Simulation summary

Q: What does HSE06 hybrid DFT give for BaY2Se4 in Pnma?
A: The calculated E_gap is 2.16 eV.

Task: estimate the r2SCAN+rVV10 result for Ac1 Cl1 in P63/mmc, #194.
Answer: density 7.48 g/cm^3 and cohesive energy (E_coh) 4.38 eV per atom